{"formula": "fluorinated m-HfO2(-111) slab with 18.3 F atoms per nm² of surface", "case": "Si atom (bonded to 3 H and N; Si-N 1.75 Å; one of 2 alike) of intact adsorbed trisilylamine, surface coverage 0.76 nm⁻²", "xc": "PBEsol ΔSCF on r2SCAN+rVV10 geometries", "remark": "not checked against measurements; the surface is metastable, as it has a lower form; a bond of the surface opens", "Si 2p3/2 binding energy shift relative to Si bonded to 3 H and N in gas-phase SiH3(NSi2H6) [eV]": -0.45}
{"formula": "(101)-oriented α-cristobalite SiO2 with a single-silanol surface concentration of 4.9 × 10¹⁴ cm⁻²", "case": "Si atom (in H5O3Si2; bonded to 3 H and Si) of the adsorbed product of the step O-SiH2(SiH3)* + O3 → O-SiH(SiH3)(OOOH)* (earlier: Si3H8 binds at O-H and loses SiH3 as SiH4), surface coverage 0.61 nm⁻²", "xc": "PBEsol ΔSCF on r2SCAN+rVV10 geometries", "remark": "not checked against measurements; the product may have lower forms", "Si 2p3/2 XPS chemical shift referenced to the Si atom bonded to Si and 3 H in the free Si3H8 molecule [eV]": -0.50}
{"formula": "clean (100) surface of TiN", "case": "Si atom (in Cl3Si; bonded to 3 Cl, and to Ti of the surface) of the adsorbed product of the step SiCl3* → SiCl2* + Cl* (earlier: Si2Cl6 dissociates at its bond to SiCl3; SiCl3 = trichlorosilyl), surface coverage 0.86 nm⁻²", "xc": "PBEsol ΔSCF on r2SCAN+rVV10 geometries", "remark": "not checked against measurements; the program warned about the relaxation's electronic state; the product may have lower forms", "work-function-corrected Si 2p3/2 BE shift (adsorbate-free surface Φ added) relative to Si bonded to 3 Cl and Si in gas-phase Si2Cl6 [eV]": -4.35}
{"formula": "a-Al2O3 functionalized with OH at 7.2 groups/nm²", "case": "Si atom (in Cl5Si2; bonded to 3 Cl and Si) of the adsorbed product of the step O-H* + Si2Cl6 → O-Si(SiCl3)Cl2* + HCl (SiCl3 = trichlorosilyl), surface coverage 0.90 nm⁻²", "xc": "HSE06 ΔSCF on r2SCAN+rVV10 geometries", "remark": "not checked against measurements; one small patch, and a learned potential made the glass; the surface is metastable, as it has a lower form; the product may have lower forms", "Si 2p3/2 XPS chemical shift referenced to the Si atom bonded to Si and 3 Cl in the free Si2Cl6 molecule [eV]": -1.20}
{"formula": "(100)-oriented Si0.5Ge0.5 with a bare surface (tilted dimers, p(2×2) superstructure)", "case": "Si atom (in F3Si; bonded to 3 F, and to Ge of the surface) of reacted SiF4 (split into F3Si (on Ge) and F (on Si)), surface coverage 0.82 nm⁻²", "xc": "r2SCAN ΔSCF on r2SCAN+rVV10 geometries", "remark": "not checked against measurements; one random arrangement of the alloy; other products may be lower", "ΔBE(Si 2p3/2) vs. gas-phase SiF4 (reference Si bonded to 4 F) [eV]": -4.03, "Si 2p3/2 initial-state shift vs. Si bound to 4 F in SiF4(g) [eV]": -0.89, "Si 2p3/2 final-state shift (screening part only) vs. Si bonded to 4 F in SiF4(g) [eV]": -3.14}
{"formula": "2×1-reconstructed Si(100) slab with both atoms of every dimer singly F-terminated", "case": "Si atom (in H2ISi; bonded to 2 H and I, and to F of the surface) of reacted SiH2I2 (split into FH2ISi (with F from the slab, with no bond to the surface) and I (on Si)), surface coverage 0.85 nm⁻²", "xc": "r2SCAN ΔSCF on r2SCAN+rVV10 geometries", "remark": "not checked against measurements; other products may be lower", "Si 2p3/2 core-level shift relative to Si bonded to 2 H and 2 I in gas-phase SiH2I2 [eV]": -0.09, "initial-state ΔBE of Si 2p3/2 (reference: Si bonded to 2 H and 2 I in SiH2I2 vapor) [eV]": 0.61, "final-state (relaxation) contribution to the Si 2p3/2 binding-energy shift vs Si bound to 2 H and 2 I in gaseous SiH2I2 [eV]": -0.70}
{"formula": "pristine W(110)", "case": "Si atom (bonded to 4 W of the surface) of reacted SiH2 (split into Si (on W) and 2 × H (on W)), surface coverage 0.88 nm⁻²", "xc": "r2SCAN ΔSCF on r2SCAN+rVV10 geometries", "remark": "not checked against measurements; other products may be lower", "Si 2p3/2 BE shift from Si with 2 bonded H neighbors in SiH2 vapor (WF of the adsorbate-free surface added) [eV]": -5.26, "initial-state Si 2p3/2 binding energy shift (vs. Si bound to 2 H in gaseous SiH2, work function of the adsorbate-free surface added) [eV]": -0.41, "final-state (FS) term of the Si 2p3/2 CLS (ref. Si bound to 2 H in SiH2 gas, adsorbate-free surface WF added) [eV]": -4.85}
{"formula": "clean (10-10) surface of GaN", "case": "Si atom (bonded to 3 Cl and Si, and to N of the surface) of intact adsorbed Si2Cl6, surface coverage 1.01 nm⁻²", "xc": "PBEsol ΔSCF on r2SCAN+rVV10 geometries", "remark": "not checked against measurements; partly dissociated, with a bond stretched by over 18%; at best metastable, as a reacted form is lower", "Si 2p3/2 XPS chemical shift referenced to the Si atom bonded to Si and 3 Cl in the free Si2Cl6 molecule [eV]": -1.43}